DFT results

When Sc on Cd's site in zinc-blende CdTe (F-43m) (charge +1, atom: Cd with 4 Te at 2.82 to 2.90 Å, 4.7 Å from the defect) is calculated with r2SCAN, the QTAIM atomic charge of Cd in the ground state is 0.60 e and the Bader charge difference Δq of Cd (defective minus pristine crystal) is 0.00 e.